When Mg incorporated on the Co sublattice in Heusler AlCo2Nb [Fm-3m, no. 225] (1 out of 16) is calculated with DFT (r2SCAN), the DOS within ~0.4 eV of EF is 0.230 states/eV per atom, the near-EF spin polarization is 71.17 %, the total spin magnetic moment of the cell is 15 Bohr magnetons and the maximum atom-resolved spin moment is 1.292 Bohr magnetons.

We ran DFT (PBEsol) on Al3MnY3Si2 [P-62m, no. 189] (remark: not the ground state) and found that its unit-cell parameter a is 6.821 Å and its unit-cell parameter c is 4.175 Å.

We ran DFT (r2SCAN) on W4ZnMg3N8 [C2/m, no. 12] and found that its formation energy is -0.94 eV atom⁻¹.

When Sn2Ni2ScLa(10-10) surface [P-3m1, no. 164] (film 7.6 angstroms in thickness) is calculated with hybrid DFT (HSE06), the DOS within ~0.2 eV of EF is 0.550 states/eV per atom.